DFT results

Within r²SCAN, CaZrZn2 (P4/mmm) is found to have a colour CIELAB (L*) of 78, a colour CIELAB (a*) of 0.00, a colour CIELAB (b*) of 3 and a colour CIELAB (C*) of 3.
SrCu3S3 (P63/m) was studied in r²SCAN, where its bulk modulus equals 44 GPa.
Within r2SCAN+U, NiInTeO6 (P42nm) is found to have a shear modulus of 44.2 GPa, a Young's modulus of 122 GPa, a Poisson ratio of 0.38, a density of 6.45 g/cm³, a hydrostatic bulk modulus of 163 GPa and a universal anisotropy index of 5.6.
Ra2SrRuO6 (Fm-3m) was studied in r²SCAN, where its states at Fermi level with spin-orbit coupling equals 0.54 per eV per atom.
Ni8As2P (C2/m) was studied in r²SCAN, where its elastic constant (C44) equals 59.9 GPa, its elastic constant (C55) equals 33.3 GPa, its elastic constant (C66) equals 53.3 GPa, its elastic constant (C15) equals -24.7 GPa, its elastic constant (C25) equals 8.5 GPa and its elastic constant (C35) equals 18.0 GPa.
Within r²SCAN, Zr5Si2Te2 (Cmce) is found to have a permittivity at 633 nm (ε1) of -0.16 and a permittivity at 633 nm (ε2) of 17.
Li3Y2USe6 (C2/m) was studied in r²SCAN, where its magnetic moment equals 0.2 μB per atom.
Sr3SeF3 (R-3) was studied in r²SCAN, where its energy above hull equals 78 meV/atom, its cohesive energy equals 4.83 eV/atom and its density equals 4.10 g/cm³.